When trigonal BeHgCdTe3 (space group P3m1) (uniaxial strain ε = -0.75% along [1-100]) is calculated with RPBE, the direction-averaged hole mass mh (harmonic mean) is 0.164 m_0.
We ran revTPSS on orthorhombic Sn2GeSiN4 (space group Pmc2_1) (remark: doubtful) and found that its direction-averaged hole mass mh (harmonic mean) is 0.393 m_0.
We ran PBE on rhombohedral SnSi6C7 (space group R3m) (uniaxial strain ε = +3% along [11-20]) and found that its direction-averaged hole mass mh (harmonic mean) is 0.609 m_0, its strain energy is 11.86 meV atom⁻¹ and its uniaxial normal stress (compression negative) is 11.04 GPa.
We ran r²SCAN on tetragonal potassium aluminum tetrafluoride (KAlF4) (space group I-4m2) (using the KGaF4 cell parameters) (remark: doubtful) and found that its direction-averaged hole mass mh (harmonic mean) is 3.947 m_0.
When orthorhombic Hf3N2O3 (space group Cmcm) (uniaxial strain ε = -0.75% along [100]) is calculated with PBEsol, the direction-averaged hole mass mh (harmonic mean) is 0.872 m_0, the strain energy is 0.579 meV atom⁻¹ and the uniaxial normal stress (compression negative) is -1.773 GPa.
When trigonal ZnBe5Hg3Cd3S12 (space group P31m) (biaxially strained by -3% in the (0001) plane) is calculated with PBE, the direction-averaged hole mass mh (harmonic mean) is 0.354 m_0, the strain energy is 12.68 meV atom⁻¹ and the mean in-plane stress (negative in compression) is -3.323 GPa.
We ran PBEsol on monoclinic ordered In0.75Al0.25N (space group Cm) and found that its direction-averaged hole mass mh (harmonic mean) is 0.183 m_0.
We ran PBEsol on tetragonal Al2GaAs3 (space group I-4m2) (uniaxial strain ε = +1% along [001]) and found that its direction-averaged hole mass mh (harmonic mean) is 0.176 m_0, its strain energy is 0.508 meV atom⁻¹ and its uniaxial normal stress (compression negative) is 0.748 GPa.
When cubic TiZrBa2O6 (space group Fm-3m) (uniaxial strain ε = -1.5% along [111]) is calculated with PBE (remark: doubtful), the direction-averaged hole mass mh (harmonic mean) is 1.254 m_0.
When monoclinic magnesium metatitanate (MgTiO3) (space group C2/m) (biaxially strained by +3% in the (001) plane, cell otherwise fixed) is calculated with PBEsol, the direction-averaged hole mass mh (harmonic mean) is 2.534 m_0, the strain energy is 19.49 meV atom⁻¹ and the mean in-plane stress (negative in compression) is 9.457 GPa.
When SnO2 (space group P6222) is calculated with PBE (remark: doubtful), the direction-averaged hole mass mh (harmonic mean) is 6.512 m_0.
When KSrCO3F (space group P-6m2) is calculated with PBEsol (remark: doubtful), the direction-averaged hole mass mh (harmonic mean) is 1.797 m_0.
When orthorhombic ordered Sn0.25Ge0.75O2 (space group Cmmm) is calculated with PBE, the direction-averaged hole mass mh (harmonic mean) is 1.420 m_0.
When a 2D sheet of ZnSnTe2 (in-plane εxx = εyy = +3%) is calculated with PBE, the direction-averaged hole mass mh (harmonic mean) is 0.738 m_0, the strain energy is 12.96 meV atom⁻¹ and the average in-plane stress (tensile positive) is 1.612 N/m.
We ran r²SCAN on cubic Co4InAuSe8 (space group F-43m) and found that its direction-averaged hole mass mh (harmonic mean) is 0.494 m_0.
When LaTaO4 (space group P21/c) is calculated with r²SCAN, the direction-averaged hole mass mh (harmonic mean) is 2.100 m_0.
We ran r2SCAN+rVV10 on rhombohedral GaInSSe (space group R3m) (uniaxial strain ε = +3% along [11-20]) and found that its direction-averaged hole mass mh (harmonic mean) is 0.287 m_0.
We ran LDA on ScPb2NbO6 (space group Pmm2) (+0.8% uniaxial strain along [010]) (remark: doubtful) and found that its direction-averaged hole mass mh (harmonic mean) is 0.494 m_0.
When tetragonal Ti2PbSrO6 (space group P4/mmm) (biaxially strained by +2.4% in the (001) plane, cell otherwise fixed) is calculated with PBE (remark: doubtful), the direction-averaged hole mass mh (harmonic mean) is 1.756 m_0 and the strain energy is 16.61 meV atom⁻¹.
When orthorhombic ordered AlP0.75As0.25 (space group Amm2) (biaxially strained by -1% in the (001) plane) is calculated with GLLB-SC, the direction-averaged hole mass mh (harmonic mean) is 0.355 m_0.
When monoclinic ZrLa2SrO6 (space group P2_1/c) is calculated with PBEsol (remark: doubtful), the direction-averaged hole mass mh (harmonic mean) is 1.803 m_0.
When orthorhombic hafnia (HfO2) (space group Pca2_1) is calculated with rev-vdW-DF2, the direction-averaged hole mass mh (harmonic mean) is 1.794 m_0.
When monoclinic AlGaO3 (space group Cm) (uniaxial ε_[100] = +4.5%, ε⊥ = 0) is calculated with GLLB-SC (remark: doubtful), the direction-averaged hole mass mh (harmonic mean) is 6.601 m_0.
We ran optB86b-vdW on monoclinic ordered Hf0.25Ti0.75O2 (space group C2/m) (uniaxial strain ε = -1.5% along [001]) and found that its direction-averaged hole mass mh (harmonic mean) is 2.963 m_0.